Simulation summary

Ta3SnS6 (P63/mcm, no. 193), (0001) biaxial strain, ε = -2%; PBE; out-of-plane strain ε_⊥ for the (0001) orientation 0.968 %
Na2CO3 (P63/mmc), +4.5% biaxial strain in the (0001) plane; PBE; out-of-plane strain ε_⊥ for the (0001) orientation -4.203 %
Bi2RuFeO6 (R3, no. 146), (0001) biaxial strain, ε = +1.6%; PBE; out-of-plane strain ε_⊥ for the (0001) orientation -2.387 %
Zn2SSe (P3m1, no. 156), (0001) biaxial strain, ε = -1.6%; r²SCAN; out-of-plane strain ε_⊥ for the (0001) orientation 0.936 %